Cu₆Zn₈Ga in R3̄, no. 148 by r2SCAN meta-GGA -> hyperbolic spectral bandwidth Δ(ħω) 0.00 eV, average interband dielectric loss factor ε″ over the 800–2500 nm band 20
Li₅Cu(PO₄)₂ in Pm, no. 6 by r2SCAN meta-GGA -> energy above hull (E_hull) 29 meV per atom, cohesive energy Ec 4.93 eV per atom, mass per unit volume 3.04 g/cm³
Ce₃CuSnS₇ in P6₃, no. 173 by r2SCAN meta-GGA -> VBM-referenced center of mass of the occupied Sn 5s partial DOS -9.44 eV, occupation n_5p per Sn atom 1.9, occupation n_3p per S atom 4.7, VBM-referenced center of mass of the occupied S 3p partial DOS -3.32 eV
AgAu3S2 in R-3m by r2SCAN+rVV10 -> average QTAIM atomic volume of Ag 19.5 Å^3, average QTAIM atomic volume of Au 25.8 Å^3, average QTAIM atomic volume of S 19.6 Å^3